- otherwise clean Si₀.₅Ge₀.₅(001)(2×1) of an unrelaxed epilayer lattice-locked to silicon, −2.0% biaxial strain, reaction AlCl2* → AlCl* + Cl* (decomposition of an adsorbed fragment; the group's Cl moves to a surface Si atom that is two bonds from its site, and its Al atom bonds to a surface Si atom that is bonded to its site) at the two atoms of one dimer (Si-AlCl2 and Si-Cl), 2.36 nm² cell: r2SCAN+rVV10 (remark: this method missed its lab check on barriers; one random arrangement of the alloy; the surface rearranged as it relaxed) activation barrier 0.06 eV, reverse barrier 0.00 eV